DFT results

crystal	case	theory	remark	enthalpy relative to the separated reactants at 298 K [kJ/mol]
ligand-transfer intermediate in the gas-phase reaction TiBr4 + AlH(CH3)2 → TiHBr3 + Al(CH3)2Br	spin singlet, original and newly formed bonds coexisting	PBE0-D3(BJ)//ωB97X-D3(BJ)	not checked against measurements	-91.5
an intermediate of the gas-phase protolysis TiI4 + N2H4 → Ti(NH2NH)I3 + HI	singlet, whose only reacting bonds are the old H-N and the new Ti-N	ωB97M-V//ωB97X-D3(BJ)	not checked against measurements	-24.3
association complex formed by IrF6 and Zn(C2H5)2 in the gas phase before they exchange ligands to yield Ir(C2H5)F5 and Zn(C2H5)F	spin-3/2 state	PW6B95-D3(BJ)//ωB97X-D3(BJ)	not checked against measurements; strong spin-orbit coupling is left out	-229.9
initial complex formed by RuF5 and SiH4 en route to Ru(SiH3)F4 and HF via gas-phase silylation	spin-3/2 state	ωB97M-V//ωB97X-D3(BJ)	not checked against measurements	-68.7
product complex of the gas-phase protolysis RuCp2 + N2H4 → Ru(NH2NH)Cp + CpH	total electron spin 0	PBE0-D3(BJ)//ωB97X-D3(BJ)	not checked against measurements	115.5
reactant complex of the gas-phase abstraction Ir(acac)(CO)2 + Cl → Ir(CH3C(O)CHC(CH2)O)(CO)2 + HCl	doublet; acac: acetylacetonate	PW6B95-D3(BJ)//ωB97X-D3(BJ)	not checked against measurements	-155.0
product complex of the gas-phase protolysis Rh(acac)3 + HI → Rh(acac)2I + Hacac	singlet; Hacac: acetylacetone (enol), acac: acetylacetonate	PW6B95-D3(BJ)//ωB97X-D3(BJ)	not checked against measurements	-60.8
product complex of the gas-phase protolysis CoCp2 + HI → CoCpI + CpH	S = 1/2	r2SCAN-D4//ωB97X-D3(BJ)	not checked against measurements	-55.3
reactant-side complex (HfCl4 + SiH(OSiH3)3 → HfHCl3 + SiCl(OSiH3)3, gas phase)	singlet; second reactant: a molecular model of a hydride; surface modeled: silica	PW6B95-D3(BJ)//ωB97X-D3(BJ)	not checked against measurements	-55.0
product complex of the gas-phase reaction Ti(N(CH3)2)4 + Si(OH)(NH2)3 → Ti(OSi(NH2)3)(N(CH3)2)3 + HN(CH3)2	singlet; second reactant: a molecular model of a silanol on nitride; surface modeled: silicon nitride	PBE0-D3(BJ)//ωB97X-D3(BJ)	not checked against measurements	-119.0
the product complex of the gas-phase ligand exchange Ti(N(CH3)2)4 + AlH3 → TiH(N(CH3)2)3 + AlH2(N(CH3)2)	singlet	PBE0-D3(BJ)//ωB97X-D3(BJ)	not checked against measurements	-147.3
intermediate of the gas-phase reaction Al(CH3CH(CH3)O)(CH3)2 + Si(NH2)4 → Al(CH3)2(NH2) + Si(NH2)3(OCH(CH3)2)	singlet, with both the old and the new bonds; second reactant: a molecular model of an amino group; surface modeled: silicon nitride	ωB97M-V//ωB97X-D3(BJ)	not checked against measurements	-86.0
the product complex of the gas-phase ligand exchange MoO2Br2 + Zn(C2H5)2 → MoO2(C2H5)Br + Zn(C2H5)Br	singlet	PW6B95-D3(BJ)//ωB97X-D3(BJ)	not checked against measurements	-106.5
ligand-transfer intermediate in the gas-phase reaction AlF3 + Al(CH3)2Cl → AlClF2 + Al(CH3)2F	spin singlet, original and newly formed bonds coexisting	PW6B95-D3(BJ)//ωB97X-D3(BJ)	not checked against measurements	-178.3
product complex that precedes separation into MoH(O)F3 and SiF(NH2)3 in the vapor-phase MoOF4 + SiH(NH2)3 reaction	singlet; second reactant: a molecular model of a hydride on nitride; surface modeled: silicon nitride	PBE0-D3(BJ)//ωB97X-D3(BJ)	not checked against measurements	-119.6
the product complex of the gas-phase protolysis Ru(C2H5)Cp(CO)2 + CH3OH → Ru(C2H5)(CH3O)(CO)2 + CpH	singlet	PBE0-D3(BJ)//ωB97X-D3(BJ)	not checked against measurements	103.9
gas-phase adduct of AlH(CH3)2 with N2H4 preceding protonolysis to Al(NH2NH)(CH3)2 and H2	total electron spin 0	ωB97M-V//ωB97X-D3(BJ)	not checked against measurements	-109.2
the reactant complex of the gas-phase insertion RhCl(PF3)2 + SiH2 → Rh(SiH2Cl)(PF3)2	singlet	ωB97M-V//ωB97X-D3(BJ)	not checked against measurements	-221.8
the product complex of the gas-phase silylation Rh(CH2CHCH2)3 + SiH4 → Rh(CH2CHCH2)2(SiH3) + CH3CHCH2	singlet	PBE0-D3(BJ)//ωB97X-D3(BJ)	not checked against measurements	-87.4
association complex formed by AlF3 and Zn(C2H5)2 in the gas phase before they exchange ligands to yield Al(C2H5)F2 and Zn(C2H5)F	total electron spin 0	PW6B95-D3(BJ)//ωB97X-D3(BJ)	not checked against measurements	-60.2
an intermediate of the gas-phase insertion ZrF4 + SiCl2 → Zr(SiCl2F)F3	singlet, with both the old and the new bonds	r2SCAN-D4//ωB97X-D3(BJ)	not checked against measurements	-94.5
reactant complex of the gas-phase abstraction Ir(EtCp)(chd) + OH → Ir(cyclo[C(CH2CH2)CHCHCHCH])(chd) + H2O	doublet; chd: 1,3-cyclohexadiene	r2SCAN-D4//ωB97X-D3(BJ)	not checked against measurements	-86.8
reactant complex of the gas-phase reaction Ru(C2H5)Cp(CO) + Si(OH)(OSiH3)3 → RuH(OSi(OSiH3)3)(C2H5)Cp(CO)	singlet; second reactant: a molecular model of a lone silanol; surface modeled: silica	ωB97M-V//ωB97X-D3(BJ)	not checked against measurements	-46.1
pre-reaction complex for the gas-phase abstraction reaction GaF3 + SiH3 → GaF2 + SiH3F	S = 1/2	ωB97M-V//ωB97X-D3(BJ)	not checked against measurements	-42.4
product complex of the gas-phase reaction Ti(N(CH3)2)4 + cyclo[NHSiH2NHSiH2] → Ti(cyclo[NSiH2NHSiH2])(N(CH3)2)3 + HN(CH3)2	singlet; second reactant: a molecular model of a silazane ring of two Si; surface modeled: silicon nitride	ωB97M-V//ωB97X-D3(BJ)	not checked against measurements; a structure keeps a stray imaginary mode	-70.3
reactant complex of the gas-phase oxidative addition Mo(CH2CHCH2)Cp(CO) + H2O → MoH(CH2CHCH2)Cp(OH)(CO)	total electron spin 0	r2SCAN-D4//ωB97X-D3(BJ)	not checked against measurements	-79.6
the reactant complex of the gas-phase abstraction Ru(CH2CHCHCH2)(PhEt) + Cl → Ru(cyclo[C(CHCH3)CHCHCHCHCH])(CH2CHCHCH2) + HCl	doublet; PhEt: ethylbenzene	PW6B95-D3(BJ)//ωB97X-D3(BJ)	not checked against measurements	-170.6
ligand-transfer intermediate in the gas-phase reaction NbF5 + AlI3 → NbF4I + AlFI2	spin singlet, original and newly formed bonds coexisting	ωB97M-V//ωB97X-D3(BJ)	not checked against measurements	-103.5
gas-phase complex formed between NbCl5 and (CH3)2NNH2 before protolysis releases HCl and leaves Nb(CH3N(CH3)NH)Cl4	total electron spin 0	ωB97M-V//ωB97X-D3(BJ)	not checked against measurements	-107.8
association complex formed by SiH3N(CH3)2 and Al(CH3)2Cl in the gas phase before they exchange ligands to yield SiH2ClN(CH3)2 and AlH(CH3)2	total electron spin 0	PBE0-D3(BJ)//ωB97X-D3(BJ)	not checked against measurements	-108.8
gas-phase adduct of Al(CH3)2Cl with CH3OH preceding protonolysis to Al(CH3O)(CH3)Cl and CH4	total electron spin 0	PBE0-D3(BJ)//ωB97X-D3(BJ)	not checked against measurements	-92.3
association complex formed by WOF4 and Zn(C2H5)2 in the gas phase before they exchange ligands to yield WO(C2H5)F3 and Zn(C2H5)F	total electron spin 0	r2SCAN-D4//ωB97X-D3(BJ)	not checked against measurements	-30.2